Formula; Space group; Theory; Result
Sr3Y3MgS8; R-3m; r2SCAN+rVV10; "field gradient Vzz (Mg) 0.08 ×10²¹ V/m²; field gradient's asymmetry (Mg) 0.00; quadrupole coupling size (Mg) 0.377 MHz; highest NQR line (Mg) 0.113 MHz"
C4H5N3BrCl; P-1, #2; r2SCAN+rVV10; "field gradient Vzz (Br) 81.8 ×10²¹ V/m²; field gradient's asymmetry (Br) 0.04; quadrupole coupling size (Br) 610 MHz; highest NQR line (Br) 305 MHz; field gradient Vzz (Cl) 2.49 ×10²¹ V/m²; field gradient's asymmetry (Cl) 0.95"
Ag2C2O6Zn; C2/m, #12; r2SCAN; "field gradient Vzz (C) 2.84 ×10²¹ V/m²; field gradient's asymmetry (C) 0.14"
B2CNi2Tb; I4/mmm, #139; r2SCAN; "field gradient Vzz (Ni) 2.77 ×10²¹ V/m²; field gradient's asymmetry (Ni) 0.00; quadrupole coupling size (Ni) 10.9 MHz; highest NQR line (Ni) 5.43 MHz; field gradient Vzz (B) -1.22 ×10²¹ V/m²; field gradient's asymmetry (B) 0.00"